DFT (r2SCAN) predicts that cleavage through a sheet of V on Ti sites in the (100) plane of TiN [Fm-3m] (2.79 V per nm² or 1 per 4 primitive cells of the plane, neutral cell, cut between atomic planes 2.12 Å apart, with Ti and N outermost on both sides) (remark: not checked against measurements) has a rigid ΔW_sep per V atom (doped minus pure crystal) of 0.06 eV, a maximum traction under rigid separation of 32.4 GPa and a relative change in peak traction with respect to the pure crystal of 1.1 %.